Relaxed structures from a DFT study of B on Al's site at the Al core of the 90° Shockley partial in AlAs (F-43m)

They can include metastable forms and reference structures, such as a clean host or a free molecule. Learned potentials proposed many of the starting structures, and made any amorphous part.

The defect in the dipole's cell (Al287As288B), relaxed in r2SCAN:
576
Lattice="19.6482 -19.728 0.0167 22.0094 19.728 -0.0284 0 0 16.0645" pbc="T T T"
As 15.681 -13.552 0.011
Al 18.01 -12.731 0.012
As 10.991 -10.261 0.025
As 17.979 -10.268 0.01
Al 20.304 -9.449 0.007
As 20.342 -6.986 0.009
As 27.23 -7.004 0.002
Al 22.662 -6.161 0.004
Al 29.54 -6.221 0.022
Al 8.628 -6.097 0.022
Al 15.72 -6.143 0.002
As 29.607 -3.751 0.019
As 36.281 -3.801 -0.007
As 15.851 -3.687 -0.001
As 22.793 -3.696 0.003
As 8.544 -3.633 0.02
Al 3.824 -2.859 0.01
Al 18.211 -2.868 0.003
As 18.574 -0.425 -0.002
Al 1.128 0.418 0.007
Al 7.959 0.414 0.007
As 35.476 2.834 0.01
As 21.192 2.876 -0.004
Al 16.673 3.749 -0.008
Al 23.521 3.716 -0.006
Al 37.803 3.713 -0.014
As 30.652 6.121 0.04
As 16.745 6.19 0.004
As 23.635 6.175 0
Al 19.042 6.998 -0.001
Al 25.965 6.995 0.006
Al 32.99 6.978 0.006
As 19.064 9.45 0.006
As 26.005 9.46 0.002
Al 14.452 10.203 0.025
Al 21.365 10.283 -0.004
Al 28.333 10.293 0.014
As 21.326 12.744 -0.007
As 28.314 12.762 -0.004
Al 16.72 13.476 -0.003
Al 23.635 13.571 -0.01
As 23.52 16.032 -0.023
Al 18.888 16.828 -0.022
As 3.477 -0.408 0.053
Al 30.635 3.638 0.1
As 14.43 12.653 0.072
Al 31.923 -3.021 0.231
Al 13.988 0.595 0.244
As 32.479 -0.611 0.746
Al 11.624 0.595 1.239
As 12.241 -3.538 1.822
As 34.784 -0.617 1.752
Al 12.188 -6.03 1.941
As 28.849 -0.474 1.944
Al 24.365 0.428 1.938
As 10.959 2.912 1.88
Al 8.723 6.979 1.932
As 16.981 -16.84 2.013
Al 19.298 -16.014 2.017
As 19.176 -13.556 2.017
As 26.065 -13.527 1.988
Al 14.481 -12.753 2.022
Al 21.489 -12.736 2.014
As 14.476 -10.27 2.017
As 21.453 -10.277 2.012
As 28.342 -10.301 1.984
Al 30.653 -9.538 2.004
Al 9.831 -9.389 2.036
Al 16.815 -9.443 2.02
Al 23.76 -9.45 2.011
As 30.645 -7.1 2.013
As 16.856 -6.973 2.025
As 23.79 -6.992 2.01
As 9.846 -6.896 2.026
Al 19.195 -6.158 2.018
Al 26.1 -6.187 2.006
As 5.042 -3.664 2.026
As 19.329 -3.694 2.023
As 26.197 -3.723 2.002
Al 35.154 -3.051 2.018
Al 21.669 -2.86 2.007
Al 28.503 -2.935 2.018
Al 14.69 -2.814 1.985
As 22.013 -0.408 1.993
Al 4.681 0.423 2.045
Al 17.535 0.409 2.037
Al 39.335 0.435 1.967
As 4.225 2.865 1.999
As 17.757 2.869 2.003
As 24.69 2.879 1.994
Al 34.201 3.591 2.022
Al 20.06 3.704 2.007
Al 27.057 3.684 2.004
Al 6.483 3.755 1.967
Al 13.223 3.778 1.957
As 34.151 6.088 2.005
As 13.29 6.217 1.997
As 20.173 6.163 2.007
As 27.141 6.154 2.01
Al 15.596 6.978 2.012
Al 22.483 7.001 2.008
As 15.61 9.424 2.03
As 22.522 9.463 2.007
As 29.517 9.455 2.022
Al 17.905 10.249 2.015
Al 24.84 10.294 2.008
As 17.869 12.704 2.016
As 24.815 12.759 2.001
Al 20.159 13.547 2.002
Al 27.138 13.6 2.006
As 20.044 16.008 1.988
Al 22.333 16.851 1.984
As 22.008 19.308 1.979
Al 32.935 -6.316 2.122
Al 7.37 -2.787 2.063
As 15.261 -0.423 2.076
Al 29.486 6.969 2.051
As 7.076 -0.337 2.166
As 31.766 2.785 2.156
As 32.894 -3.876 2.265
Al 31.08 0.414 2.478
As 11.75 -0.377 3.606
Al 11.197 -2.75 3.912
As 38.132 -0.42 3.921
Al 27.698 0.417 3.901
Al 35.75 0.42 3.889
Al 9.864 3.77 3.919
As 9.859 6.218 3.944
As 20.446 -16.853 4.024
Al 22.747 -16.026 4.027
As 15.679 -13.558 4.027
As 22.633 -13.57 4.021
Al 18.01 -12.737 4.024
Al 24.932 -12.745 4.014
As 10.992 -10.266 4.037
As 17.981 -10.274 4.024
As 24.888 -10.293 4.014
Al 20.305 -9.454 4.022
Al 27.194 -9.507 3.997
Al 13.314 -9.383 4.013
As 27.189 -7.064 4.01
As 20.344 -6.993 4.021
As 13.332 -6.89 3.988
Al 29.503 -6.346 4.021
Al 22.66 -6.164 4.018
Al 15.695 -6.114 4.029
Al 8.685 -6.004 4.038
As 29.495 -3.924 4.007
As 36.29 -3.773 4.049
As 22.786 -3.703 4.014
As 15.794 -3.648 4.038
As 8.716 -3.492 4.043
Al 3.805 -2.871 4.026
Al 25.104 -2.88 4.008
Al 18.178 -2.85 4.026
As 3.47 -0.418 4.01
As 25.396 -0.422 3.981
Al 1.145 0.423 3.996
Al 14.049 0.39 4.03
Al 20.902 0.421 4.034
As 28.211 2.841 4.034
As 14.313 2.86 3.956
As 21.199 2.875 4.013
As 35.457 2.863 4.01
As 7.563 3.008 3.995
Al 16.61 3.683 4.003
Al 23.529 3.711 4.005
Al 37.802 3.707 3.989
As 16.717 6.143 4.018
As 23.645 6.175 4.011
Al 12.155 7.004 4.001
Al 19.02 6.97 4.014
Al 25.974 7.004 4.015
Al 32.991 6.97 4.02
As 12.151 9.444 4.013
As 19.053 9.428 4.018
As 26.022 9.476 4.013
Al 14.464 10.201 4.045
Al 21.355 10.269 4.015
Al 28.354 10.324 4.022
As 21.319 12.73 4.01
As 28.362 12.81 4.009
Al 16.724 13.496 4.033
Al 23.626 13.561 4.006
As 23.507 16.02 3.994
Al 18.888 16.852 3.987
As 18.557 -0.407 4.093
As 30.648 6.115 4.083
As 14.45 12.639 4.09
Al 30.621 3.632 4.151
Al 31.705 -3.047 4.268
Al 8.049 0.611 4.287
As 31.19 -0.626 4.803
Al 10.374 0.606 5.375
As 28.876 -0.621 5.78
As 34.812 -0.48 5.926
Al 39.322 0.424 5.94
As 10.979 2.941 5.912
As 16.965 -16.85 6.027
Al 19.289 -16.025 6.034
As 19.171 -13.565 6.034
As 26.065 -13.528 6.036
Al 14.512 -12.707 6.033
Al 21.487 -12.747 6.033
As 21.448 -10.287 6.03
As 28.341 -10.28 6.01
As 14.486 -10.232 6.023
Al 23.756 -9.465 6.024
Al 30.65 -9.509 6.039
Al 9.829 -9.394 6.045
Al 16.826 -9.432 6.029
As 16.865 -6.97 6.025
As 23.778 -7.009 6.026
As 9.841 -6.903 6.043
Al 19.201 -6.156 6.027
Al 26.088 -6.223 6.022
Al 12.186 -6.045 6.021
As 26.16 -3.768 6.022
As 5.014 -3.7 6.028
As 19.334 -3.698 6.024
As 12.24 -3.56 6.016
Al 28.469 -3.044 6.005
Al 21.672 -2.865 6.024
Al 35.13 -2.946 6.037
Al 7.329 -2.809 6.037
As 22.021 -0.416 6.036
Al 24.343 0.44 6.008
As 4.22 2.871 6.024
As 17.728 2.862 6.02
As 24.673 2.888 6.021
Al 13.264 3.723 5.975
Al 20.046 3.691 6.017
Al 27.027 3.707 6.02
Al 6.491 3.751 6.03
As 13.291 6.175 5.998
As 20.166 6.154 6.022
As 27.13 6.17 6.03
As 34.197 6.168 6.027
Al 8.717 7.002 5.965
Al 15.592 6.968 6.028
Al 22.479 6.988 6.019
As 22.517 9.451 6.021
As 29.51 9.468 6.038
Al 17.909 10.236 6.028
Al 24.835 10.279 6.021
As 17.881 12.689 6.028
As 24.803 12.741 6.014
Al 20.164 13.555 6.016
Al 27.124 13.574 6.013
As 20.047 16.019 5.998
Al 22.339 16.86 6.001
As 22.033 19.321 5.981
As 30.644 -7.069 6.051
Al 32.945 -6.303 6.109
Al 14.649 -2.786 6.064
As 6.761 -0.413 6.125
Al 4.49 0.41 6.07
Al 17.33 0.418 6.08
Al 34.278 3.703 6.052
Al 29.473 6.99 6.067
As 15.61 9.416 6.051
As 32.912 -3.861 6.196
As 14.928 -0.336 6.205
As 31.945 2.837 6.174
Al 32.598 0.457 6.487
As 10.25 -0.379 7.693
Al 10.841 -2.759 7.938
Al 27.939 0.421 7.915
Al 35.969 0.401 7.887
Al 9.874 3.773 7.919
As 20.445 -16.854 8.045
Al 22.748 -16.028 8.05
As 15.681 -13.55 8.042
As 22.64 -13.566 8.042
Al 18.01 -12.73 8.042
Al 24.932 -12.713 8.038
As 17.979 -10.267 8.039
As 24.903 -10.261 8.035
Al 27.213 -9.466 8.023
Al 13.32 -9.401 8.04
Al 20.304 -9.449 8.037
As 20.342 -6.986 8.037
As 27.233 -7.008 8.034
As 13.354 -6.92 8.024
Al 22.662 -6.162 8.034
Al 15.713 -6.137 8.036
As 36.282 -3.797 8.025
As 15.84 -3.682 8.031
As 22.794 -3.697 8.032
Al 3.829 -2.854 8.048
Al 18.201 -2.866 8.037
Al 25.117 -2.868 8.023
As 18.537 -0.421 8.041
As 25.556 -0.419 7.953
As 38.273 -0.432 7.974
Al 20.869 0.423 8.021
As 35.477 2.835 8.042
As 7.63 2.867 8.004
As 21.184 2.874 8.029
As 28.242 2.862 8.005
As 14.383 2.996 8.017
Al 16.669 3.745 8.033
Al 23.515 3.714 8.027
Al 37.803 3.714 8.018
As 9.853 6.214 7.97
As 16.748 6.19 8.038
As 23.631 6.173 8.033
Al 12.16 6.981 8.005
Al 19.044 6.997 8.033
Al 25.961 6.992 8.039
Al 32.99 6.982 8.038
As 12.156 9.421 8.019
As 19.067 9.451 8.039
As 26.001 9.456 8.035
Al 21.367 10.284 8.03
Al 28.328 10.287 8.047
As 21.329 12.745 8.026
As 28.305 12.753 8.03
Al 16.723 13.482 8.03
Al 23.637 13.573 8.023
As 23.524 16.034 8.011
Al 18.89 16.831 8.01
As 10.99 -10.256 8.057
Al 29.542 -6.223 8.054
Al 8.615 -6.11 8.055
As 29.608 -3.752 8.051
As 8.527 -3.654 8.06
As 3.485 -0.405 8.135
Al 1.135 0.419 8.06
Al 7.951 0.39 8.099
Al 30.635 3.639 8.132
As 30.652 6.122 8.072
Al 14.458 10.214 8.059
As 14.433 12.662 8.106
Al 31.924 -3.022 8.263
Al 13.916 0.606 8.343
As 32.481 -0.611 8.776
Al 11.59 0.628 9.503
As 34.784 -0.616 9.783
As 12.239 -3.501 9.929
As 10.953 2.977 9.932
As 16.981 -16.839 10.045
Al 19.298 -16.012 10.05
As 19.176 -13.555 10.048
As 26.075 -13.547 10.031
Al 21.489 -12.736 10.044
As 14.476 -10.269 10.046
As 21.454 -10.276 10.042
As 28.341 -10.287 10.028
Al 23.761 -9.45 10.041
Al 30.655 -9.533 10.042
Al 16.815 -9.443 10.049
As 30.646 -7.096 10.049
As 23.791 -6.992 10.04
Al 19.196 -6.159 10.047
Al 26.101 -6.189 10.037
Al 12.185 -6.008 10.007
As 19.332 -3.697 10.05
As 26.198 -3.725 10.033
Al 21.67 -2.861 10.036
Al 28.504 -2.936 10.049
Al 14.696 -2.817 10.03
As 28.851 -0.474 9.975
As 22.013 -0.409 10.017
Al 24.366 0.428 9.966
Al 39.329 0.436 10.001
As 4.246 2.863 10.038
As 17.752 2.863 10.043
As 24.691 2.878 10.024
Al 6.515 3.728 10.003
Al 20.057 3.701 10.042
Al 27.058 3.684 10.035
Al 13.226 3.803 9.997
As 34.15 6.089 10.036
As 13.295 6.236 10.034
As 20.171 6.162 10.043
As 27.141 6.154 10.042
Al 8.719 6.998 9.986
Al 15.602 6.986 10.045
Al 22.481 7 10.042
As 22.522 9.464 10.041
Al 17.908 10.252 10.047
Al 24.84 10.297 10.041
As 17.871 12.707 10.049
As 24.819 12.763 10.035
Al 20.161 13.548 10.035
Al 27.142 13.609 10.039
As 20.044 16.008 10.02
Al 22.333 16.852 10.017
As 21.998 19.306 10.017
Al 14.48 -12.752 10.052
Al 9.832 -9.387 10.069
As 16.857 -6.975 10.052
As 9.846 -6.893 10.06
As 5.052 -3.651 10.062
Al 35.154 -3.05 10.051
Al 7.379 -2.755 10.105
Al 4.735 0.426 10.122
Al 17.499 0.404 10.091
Al 34.2 3.592 10.054
Al 29.487 6.969 10.083
As 15.614 9.431 10.063
As 29.518 9.456 10.055
Al 32.936 -6.313 10.156
As 15.208 -0.423 10.153
As 31.766 2.785 10.187
As 32.894 -3.874 10.299
As 7.159 -0.298 10.314
Al 31.081 0.413 10.509
As 11.571 -0.231 11.941
Al 27.701 0.417 11.93
Al 35.744 0.42 11.921
Al 24.931 -12.744 12.043
As 24.887 -10.292 12.046
Al 27.191 -9.5 12.038
Al 13.317 -9.391 12.046
As 27.187 -7.058 12.046
As 13.34 -6.899 12.025
Al 22.661 -6.163 12.047
As 29.494 -3.922 12.041
As 22.788 -3.703 12.043
Al 25.105 -2.88 12.037
Al 11.153 -2.678 12.001
As 3.463 -0.417 12.043
As 25.399 -0.422 12.008
As 38.123 -0.422 11.952
Al 1.14 0.426 12.027
As 14.309 2.861 11.988
As 21.204 2.875 12.044
As 35.455 2.862 12.042
As 7.596 2.983 12.045
Al 16.609 3.682 12.041
Al 23.533 3.711 12.036
Al 37.799 3.706 12.019
Al 9.872 3.794 11.97
As 9.864 6.232 11.997
As 23.647 6.176 12.043
Al 12.16 7.007 12.044
Al 19.016 6.968 12.05
Al 25.976 7.005 12.047
As 26.023 9.477 12.045
Al 21.353 10.269 12.048
As 21.319 12.73 12.043
As 28.363 12.812 12.043
Al 23.626 13.562 12.039
As 23.507 16.02 12.026
Al 18.885 16.851 12.018
As 20.45 -16.849 12.055
Al 22.753 -16.022 12.054
As 15.678 -13.56 12.055
As 22.631 -13.566 12.052
Al 18.008 -12.737 12.054
As 10.992 -10.268 12.07
As 17.981 -10.275 12.053
Al 20.305 -9.454 12.051
As 20.345 -6.993 12.05
Al 29.502 -6.344 12.055
Al 15.704 -6.123 12.062
Al 8.688 -6.007 12.073
As 36.288 -3.774 12.081
As 15.811 -3.661 12.069
As 8.708 -3.5 12.084
Al 3.805 -2.867 12.057
Al 18.19 -2.856 12.057
As 18.575 -0.414 12.115
Al 13.982 0.406 12.112
Al 20.914 0.421 12.06
As 28.212 2.841 12.065
As 16.712 6.14 12.052
As 30.648 6.114 12.115
Al 32.991 6.969 12.052
As 12.152 9.445 12.051
As 19.051 9.426 12.051
Al 14.464 10.2 12.08
Al 28.354 10.326 12.055
As 14.45 12.638 12.124
Al 16.723 13.495 12.066
Al 30.621 3.632 12.183
Al 31.704 -3.047 12.302
Al 8.306 0.662 12.496
As 31.189 -0.626 12.835
B 10.332 0.678 13.427
As 28.875 -0.62 13.812
As 10.905 2.709 13.89
As 28.34 -10.279 14.049
As 12.263 -3.568 14.029
Al 28.468 -3.041 14.038
As 34.81 -0.481 13.96
Al 24.352 0.44 14.037
Al 39.312 0.424 13.969
As 17.739 2.862 14.05
Al 13.194 3.628 14.004
Al 20.054 3.692 14.048
As 13.255 6.105 14.031
Al 8.716 7.004 14.01
As 24.806 12.743 14.046
Al 20.157 13.548 14.048
Al 27.127 13.578 14.046
As 20.042 16.014 14.03
Al 22.334 16.858 14.031
As 22.019 19.318 14.004
As 16.962 -16.85 14.057
Al 19.286 -16.024 14.062
As 19.167 -13.564 14.065
As 26.063 -13.522 14.065
Al 14.514 -12.715 14.064
Al 21.482 -12.744 14.062
As 21.445 -10.284 14.062
As 14.492 -10.244 14.051
Al 23.752 -9.46 14.053
Al 30.649 -9.51 14.075
Al 9.832 -9.396 14.079
Al 16.829 -9.437 14.061
As 30.643 -7.069 14.085
As 16.872 -6.977 14.057
As 23.775 -7.005 14.058
As 9.846 -6.904 14.077
Al 32.944 -6.304 14.143
Al 19.207 -6.16 14.059
Al 26.086 -6.218 14.056
Al 12.193 -6.053 14.053
As 26.159 -3.764 14.055
As 5.015 -3.696 14.059
As 19.343 -3.702 14.056
Al 21.679 -2.866 14.055
Al 35.129 -2.947 14.07
Al 7.33 -2.807 14.069
Al 14.672 -2.794 14.092
As 6.793 -0.406 14.112
As 22.034 -0.417 14.061
Al 4.514 0.427 14.07
Al 17.371 0.416 14.103
As 4.225 2.883 14.051
As 24.677 2.889 14.052
Al 27.029 3.708 14.051
Al 34.277 3.701 14.085
Al 6.499 3.759 14.056
As 20.169 6.155 14.054
As 27.132 6.172 14.061
As 34.197 6.166 14.059
Al 15.561 6.931 14.061
Al 22.481 6.99 14.051
Al 29.474 6.991 14.099
As 15.596 9.388 14.083
As 22.519 9.453 14.054
As 29.512 9.47 14.07
Al 17.896 10.222 14.06
Al 24.837 10.281 14.053
As 17.874 12.677 14.061
As 32.911 -3.862 14.23
As 14.988 -0.35 14.211
As 31.944 2.836 14.207
Al 32.596 0.456 14.521
As 10.23 -0.3 15.416
Al 10.846 -2.701 15.884
Al 27.938 0.422 15.949
Al 35.968 0.4 15.92
Al 9.877 3.692 15.92
As 13.368 -6.944 16.041
As 25.556 -0.417 15.988
As 38.272 -0.434 16.007
Al 20.893 0.423 16.049
As 7.604 2.876 16.044
As 28.242 2.862 16.038
As 14.39 2.996 16.036
As 9.858 6.153 15.984
Al 12.151 6.957 16.033
As 12.152 9.402 16.049
As 20.44 -16.854 16.071
Al 22.74 -16.024 16.074
As 22.633 -13.562 16.071
Al 24.923 -12.703 16.061
As 24.898 -10.252 16.064
Al 27.21 -9.461 16.056
Al 13.326 -9.418 16.066
Al 25.116 -2.865 16.057
